Calculated properties

At the PBEsol level, Al4 Ga4 Mn4 Sc1 in I4/mmm shows a mean spin polarization of the phonon-limited electrical conductivity of 1 %, a maximum current spin polarization in any direction (electron–phonon scattering only) of 10 %, a magnitude of the mean phonon-limited current spin polarization of 1 % and a smallest principal value of the phonon-limited resistivity tensor at room temperature of 43.26 uOhm cm.
At the r2SCAN level, the (001) surface of Rb2Sb4S7 in P21/c (remark: may be polar) shows a surface energy of 0.25 J/m2.
According to r2SCAN, the (0001) Mo13 Nb3 surface in R$\bar{3}$m has a surface energy of 3.22 J/m2.
According to r2SCAN, Nb5 W1 in Cmmm has an E$_{form}$ of -0.01 eV per atom.
At the HSE06 level, Cd1 Ge2 Mg1 P4 in I$\bar{4}$ shows a computed band gap of 2.19 eV.
At the r2SCAN level, Nd2 O1 Pb1 in I$\bar{4}$2d (temperature: 300, grain: 20) (remark: without scattering by electrons) shows a LTC in the direction of easiest heat flow at room temperature from the phonon Boltzmann equation at the r2SCAN level of 0.90 W/mK, a directionally averaged lattice thermal conductivity κ$_l$ at room temperature for a monoisotopic composition (Peierls–Boltzmann equation, r2SCAN) of 0.81 W/mK, a κ$_L$ along a at room temperature (BTE, r2SCAN) of 0.90 W/mK, a BTE-calculated b-direction phonon thermal conductivity κ$_{ph}$ at room temperature in r2SCAN of 0.90 W/mK and a κ$_L$ along c at room temperature (r2SCAN-BTE) of 0.64 W/mK.
At the r2SCAN level, AgCd2InS4 in Pmn21 shows an electronic dielectric permittivity ε$_{el}$ (r2SCAN meta-GGA) of 5.85.
At the r2SCAN+rVV10 level, the (11$\bar{1}$) monoclinic ZrO$_2$ surface in P2$_1$/c shows a valence band maximum below the vacuum level of 6.86 eV.